atomic I adsorbed on N-terminated ε-TaN(10-11) | rev-vdW-DF2 (remark: this method missed its lab check) | adsorption energy (negative if bound): -3.80 eV | formation energy (against HI(g) and H2(g)): -2.68 eV
Mo(CO)6 adsorbed on Mo(110) precovered with 4.6 NH per nm², 1.75 nm² cell | r2SCAN+rVV10//rev-vdW-DF2 (remark: the same calculation in rev-vdW-DF2 missed its lab check on clean surfaces) | adsorption energy (negative if bound): -4.98 eV | change in adsorption energy from the clean surface (positive if weaker): 0.28 eV
CF3 on an initially clean (111) surface of CoSi2, topmost layers Si-Co-Si, molecularly adsorbed at 0.91 per nm² | r2SCAN+rVV10 (remark: not checked against measurements; at best metastable, as a reacted form is lower in r2SCAN+rVV10) | adsorption energy (negative if bound): -2.20 eV
MeOH adsorbed on bare Si0.5Ge0.5(100), with buckled dimers (p(2×2)), molecularly adsorbed at 0.82 per nm² | rev-vdW-DF2//r2SCAN+rVV10 (remark: the same calculation in r2SCAN+rVV10 missed its lab check; one random arrangement of the alloy) | adsorption energy (negative if bound): -0.96 eV
TaCl5 on Si(100)-(2×1) with each dimer atom capped by a single F, molecularly adsorbed at 0.85 per nm² | rev-vdW-DF2//r2SCAN+rVV10 (remark: not checked against measurements) | adsorption energy (negative if bound): -0.58 eV
SiCl3I adsorbed on the Si-terminated NiSi2(111) surface | RPBE//rev-vdW-DF2 (remark: the same calculation in rev-vdW-DF2 missed its lab check) | adsorption energy (negative if bound): 0.27 eV | formation energy (against HCl(g), SiH4(g), HI(g) and H2(g)): -2.35 eV
Zr(NMe2)4 adsorbed on bare Rh(111), molecularly adsorbed at 1.01 per nm² | r2SCAN+rVV10 (remark: this method missed its lab check) | adsorption energy (negative if bound): -4.21 eV
atomic H adsorbed on Ru(0001), with a full layer of H in fcc hollows, coverage 0.99 per nm² | r2SCAN+rVV10 (remark: not checked against measurements) | adsorption energy (negative if bound): -2.10 eV | adsorption energy (against half a free H2 molecule): 0.24 eV
Si2Cl6 on the chlorinated (-111) surface of monoclinic HfO2, carrying 2.3 terminal and 6.9 bridging Cl per nm², molecularly adsorbed at 0.76 per nm² | r2SCAN+rVV10 (remark: not checked against measurements) | adsorption energy (negative if bound): -0.46 eV
Ga(NMe2)3 adsorbed on bare β-Ga2O3(010), coverage 0.73 per nm², intact | ωB97M-V//r2SCAN+rVV10 (remark: not checked against measurements; counts from the monomer, though the vapour can be largely dimers; the surface is metastable, as it has a lower form; at best metastable, as a reacted form is lower in r2SCAN+rVV10) | adsorption energy (negative if bound): -5.15 eV
C2H4 adsorbed on the Si-terminated Mo3Si(110) surface | rev-vdW-DF2 (remark: this method missed its lab check) | adsorption energy (negative if bound): -0.81 eV | formation energy (against CH4(g) and H2(g)): 1.55 eV
pyridine adsorbed on Ir(111), with a quarter layer of O in fcc hollows (2×2), coverage 0.98 per nm², intact | rev-vdW-DF2 (remark: not checked against measurements; at best metastable, as a reacted form is lower in r2SCAN+rVV10) | adsorption energy (negative if bound): -1.51 eV
(benzene)(1,3-cyclohexadiene)ruthenium adsorbed on α-cristobalite SiO2(101) with 2.4 OSiMe3 and 2.4 OH per nm², molecularly adsorbed at 0.61 per nm² | RPBE-D3//r2SCAN+rVV10 (remark: not checked against measurements; one of several forms of this termination) | adsorption energy (negative if bound): -0.57 eV
dimethylaluminium chloride adsorbed on Ge(100)-(2×1) terminated by one Cl on each dimer atom, molecularly adsorbed at 0.78 per nm² | RPA+rSE@PBEsol//r2SCAN+rVV10 (remark: not checked against measurements; counts from the monomer, though the vapour can be largely dimers; at best metastable, as a reacted form is lower in r2SCAN+rVV10) | adsorption energy (negative if bound): -0.71 eV
SiH2I2 adsorbed on the clean m-ZrO2(-111) surface, molecularly adsorbed at 0.75 per nm² | r2SCAN+rVV10 (remark: not checked against measurements; partly dissociated, with a bond stretched by over 18%; at best metastable, as a reacted form is lower in r2SCAN+rVV10) | adsorption energy (negative if bound): -1.95 eV
SiH2(NHtBu)2 adsorbed on bare α-Al2O3(0001), coverage 0.73 per nm², intact | RPBE-D3//r2SCAN+rVV10 (remark: not checked against measurements; partly dissociated, with a bond stretched by over 18%; a bond of the surface opens) | adsorption energy (negative if bound): -3.07 eV
CH2C(OH)CHCO/Ni(111) | r2SCAN+rVV10//rev-vdW-DF2 (remark: the same calculation in rev-vdW-DF2 missed its lab check) | adsorption energy (negative if bound): -2.78 eV | formation energy (against CH4(g), H2O(g) and H2(g)): 5.04 eV
C2H2 adsorbed on the hydroxylated anatase TiO2 (001) surface (4.7 terminal OH nm⁻²), molecularly adsorbed at 0.78 per nm² | ωB97M-V//r2SCAN+rVV10 (remark: not checked against measurements; the real surface's reconstruction is left out) | adsorption energy (negative if bound): -0.31 eV
MoOCl4/Cu(111), clean surface, molecularly adsorbed at 1.14 per nm² | vdW-DF2 (remark: the same calculation in r2SCAN+rVV10 missed its lab check; at best metastable, as a reacted form is lower in r2SCAN+rVV10) | adsorption energy (negative if bound): -1.70 eV
TiCl4 adsorbed on NH2/NH3-terminated GaN(0001), 3 NH2 and 1 NH3 per 4 top Ga atoms, molecularly adsorbed at 0.95 per nm² | r2SCAN+rVV10 (remark: not checked against measurements; the slab has an unscreened polarization field) | adsorption energy (negative if bound): -0.46 eV
CH3NCCH2/IrSi(011), Si-terminated, axes b < a < c | r2SCAN+rVV10//rev-vdW-DF2 (remark: the same calculation in rev-vdW-DF2 missed its lab check) | adsorption energy (negative if bound): -3.08 eV | formation energy (against CH4(g), NH3(g) and H2(g)): 2.61 eV
MeSH adsorbed on diamond(100)-(2×1), with one H on each dimer atom, coverage 0.99 per nm², intact | r2SCAN+rVV10 (remark: not checked against measurements) | adsorption energy (negative if bound): -0.25 eV
MgCp2 adsorbed on fluorinated wurtzite ZnO(10-10), with 11.9 F per nm², coverage 0.75 per nm², intact | rev-vdW-DF2//r2SCAN+rVV10 (remark: not checked against measurements; partly dissociated, with a bond stretched by over 18%; the gap nearly closes, so it's sensitive to the cell and method; the surface is metastable, as it has a lower form; a bond of the surface opens) | adsorption energy (negative if bound): -1.52 eV
atomic N on bare alpha-MoO3(010), surface concentration 0.77E14 cm-2 | r2SCAN+rVV10 (remark: not checked against measurements; at best metastable, as a reacted form is lower in r2SCAN+rVV10; a bond of the surface opens) | adsorption energy (negative if bound): -2.14 eV | adsorption energy (against half a free N2 molecule): 2.66 eV